Calculated properties

[HSE06 on r²SCAN geometries] MgZnO₂:W (space group Pmc2₁) with W substituting 6.25% of Zn, [W_Zn] = 1.3×10²¹ cm⁻³, ordered alloy, periodic array of neutral dopants, at the undoped r2SCAN lattice, site symmetry 1, no spin-orbit coupling (remark: not checked against measurements; another form is close in energy, and other methods may prefer it): E − E_VBM of the second-lowest majority-spin W d level in the conduction band, band average = 5.97 eV, lowest energy of the second-lowest majority-spin W d-like level lying in the conduction band, measured from the valence-band maximum = 5.88 eV, upper edge of the second-lowest majority-spin W d resonance in the conduction band relative to the VBM = 6.09 eV, filling of the second-lowest majority-channel W d resonance in the conduction band = 0.0 %, share on W of the second-lowest majority-spin W d level in the conduction band = 52 %